First-principles data

According to r2SCAN, LiZr2N3 [Immm] has an absolute value of the nuclear quadrupole coupling constant of zirconium of 6.82 MHz and a frequency of the uppermost Zr NQR line of 1.96 MHz.

According to r2SCAN+U, Ba3Ti2VO8 [P-3m1] has an absolute value of the nuclear quadrupole coupling constant of vanadium of 1.40 MHz and a frequency of the uppermost V NQR line of 0.300 MHz.

According to r2SCAN+rVV10, CsGdCdTe3 [Cmcm] has an absolute value of the nuclear quadrupole coupling constant of gadolinium of 209 MHz, a frequency of the uppermost Gd NQR line of 105 MHz, a cadmium electric field gradient (V_zz) of -5.19 ×10²¹ V/m² and a η_Q(Cd) of 0.35.

At the r2SCAN+U level, vergasovaite (Cu3MoO5(SO4)) shows an absolute value of the nuclear quadrupole coupling constant of sulfur of 0.566 MHz and a frequency of the uppermost S NQR line of 0.299 MHz.

According to r2SCAN+rVV10, Cs2RbInSb2 [Ibam] has an absolute value of the nuclear quadrupole coupling constant of rubidium of 20.2 MHz, a frequency of the uppermost Rb NQR line of 10.6 MHz, an indium electric field gradient (V_zz) of -0.38 ×10²¹ V/m², a η_Q(In) of 0.05, an absolute value of the nuclear quadrupole coupling constant of indium of 7.03 MHz and a frequency of the uppermost In NQR line of 1.17 MHz.

At the r2SCAN+rVV10 level, RbMnP2S7 [C2] shows an absolute value of the nuclear quadrupole coupling constant of manganese of 18.6 MHz, a frequency of the uppermost Mn NQR line of 5.57 MHz, a phosphorus electric field gradient (V_zz) of 3.38 ×10²¹ V/m² and a η_Q(P) of 0.59.

At the r2SCAN level, Ti4PdCu [P4/mmm] shows an absolute value of the nuclear quadrupole coupling constant of copper of 25.3 MHz and a frequency of the uppermost Cu NQR line of 12.7 MHz.

At the r2SCAN+U level, K2CuPd3F12 [C2/m] shows an absolute value of the nuclear quadrupole coupling constant of copper of 98.2 MHz and a frequency of the uppermost Cu NQR line of 49.1 MHz.

At the r2SCAN+U level, NiRhAsO6 [P-31c] shows an absolute value of the nuclear quadrupole coupling constant of oxygen of 5.70 MHz and a frequency of the uppermost O NQR line of 1.66 MHz.

According to r2SCAN, ZrMo [P4/nmm] has an absolute value of the nuclear quadrupole coupling constant of molybdenum of 1.51 MHz and a frequency of the uppermost Mo NQR line of 0.453 MHz.

According to r2SCAN, NaPdPb [Fmmm] has an absolute value of the nuclear quadrupole coupling constant of palladium of 111 MHz, a frequency of the uppermost Pd NQR line of 31.0 MHz, a lead electric field gradient (V_zz) of -37.0 ×10²¹ V/m² and a η_Q(Pb) of 0.37.

According to r2SCAN+U, BaLaCrO4 [I4mm] has an absolute value of the nuclear quadrupole coupling constant of lanthanum of 55.7 MHz, a frequency of the uppermost La NQR line of 11.9 MHz, a chromium electric field gradient (V_zz) of 2.28 ×10²¹ V/m², a η_Q(Cr) of 0.00, an absolute value of the nuclear quadrupole coupling constant of chromium of 8.28 MHz and a frequency of the uppermost Cr NQR line of 4.14 MHz.

At the r2SCAN level, MgZrPt [Pnma] shows an absolute value of the nuclear quadrupole coupling constant of zirconium of 23.3 MHz and a frequency of the uppermost Zr NQR line of 7.00 MHz.

At the r2SCAN+rVV10 level, BaAgBiCl6 [P-31c] shows an absolute value of the nuclear quadrupole coupling constant of chlorine of 20.8 MHz and a frequency of the uppermost Cl NQR line of 10.9 MHz.

At the r2SCAN level, MgPt2Ge [Cmcm] shows an absolute value of the nuclear quadrupole coupling constant of germanium of 28.0 MHz and a frequency of the uppermost Ge NQR line of 4.48 MHz.

At the r2SCAN level, VNi [Pmma] shows an absolute value of the nuclear quadrupole coupling constant of nickel of 3.00 MHz and a frequency of the uppermost Ni NQR line of 1.69 MHz.

At the r2SCAN+rVV10 level, Ba2AsSe5 [Cm] shows an absolute value of the nuclear quadrupole coupling constant of arsenic of 69.6 MHz and a frequency of the uppermost As NQR line of 36.0 MHz.

According to r2SCAN, ordered HfGa0.5Al0.5 [P21/m] has an absolute value of the nuclear quadrupole coupling constant of aluminum of 6.52 MHz and a frequency of the uppermost Al NQR line of 1.89 MHz.

According to r2SCAN, Ca2ScSbO6 [P21/m] has an absolute value of the nuclear quadrupole coupling constant of antimony of 214 MHz and a frequency of the uppermost Sb NQR line of 64.1 MHz.

At the r2SCAN level, Sr2MgAu7 [P-4m2] shows an absolute value of the nuclear quadrupole coupling constant of magnesium of 2.63 MHz and a frequency of the uppermost Mg NQR line of 0.788 MHz.

At the r2SCAN level, Sr2MnNi3Ge4 [P-4m2] shows an absolute value of the nuclear quadrupole coupling constant of manganese of 15.0 MHz and a frequency of the uppermost Mn NQR line of 4.51 MHz.

At the r2SCAN level, Zn2AsCl [I-42d] shows an absolute value of the nuclear quadrupole coupling constant of arsenic of 1.92 MHz, a frequency of the uppermost As NQR line of 0.958 MHz, a chlorine electric field gradient (V_zz) of 0.87 ×10²¹ V/m², a η_Q(Cl) of 0.00, an absolute value of the nuclear quadrupole coupling constant of chlorine of 1.72 MHz and a frequency of the uppermost Cl NQR line of 0.861 MHz.

At the r2SCAN level, Ca2Cu3Ge2 [C2/m] shows an absolute value of the nuclear quadrupole coupling constant of germanium of 53.5 MHz and a frequency of the uppermost Ge NQR line of 8.51 MHz.

At the r2SCAN level, calcite-type indium borate shows an absolute value of the nuclear quadrupole coupling constant of boron of 2.71 MHz, a frequency of the uppermost B NQR line of 1.36 MHz, an oxygen electric field gradient (V_zz) of -8.30 ×10²¹ V/m², a η_Q(O) of 0.26, an absolute value of the nuclear quadrupole coupling constant of oxygen of 5.14 MHz and a frequency of the uppermost O NQR line of 1.52 MHz.